[RPBE ΔSCF on r2SCAN+rVV10 geometries] adsorbate-free Ru(0001), surface Ru atom (bonded to H and 9 Ru; level with the adsorbate-free surface's top heavy atom) beside intact adsorbed Zr(NEtMe)4, coverage 0.63 × 10¹⁴ cm⁻² (remark: its lab check passed, but had no case like this): E_B(Ru 3d5/2) (E_F = 0, calibrated to one experimental line) = 279.69 eV, ΔE_B(Ru 3d5/2) relative to the substrate line = -0.31 eV